{"compound": "yttrium monosulfide/β-Ga₂O₃ (100)", "method": "r²SCAN with HSE06 band edges", "remark": "this method failed its lab check", "electron barrier [eV]": 0.06, "hole barrier [eV]": 4.13}
{"compound": "platinum ditelluride/zinc oxide (101̄0)", "method": "r²SCAN with HSE06 band edges", "remark": "this method failed its lab check", "electron barrier [eV]": 1.25, "hole barrier [eV]": 1.25}